## Fr<sub>2</sub>PdBr<sub>4</sub> in P4<sub>2</sub>/mnm, tetragonal
the RPA on the volume (on PBEsol's orbitals) results
equilibrium volume V<sub>0</sub> within the random phase approximation (RPA): 42.28 Å³/atom

## Sb<sub>2</sub>TeSe<sub>2</sub> in R-3m, rhombohedral
r2SCAN+D4 results
E<sub>form</sub>: -0.19 eV/atom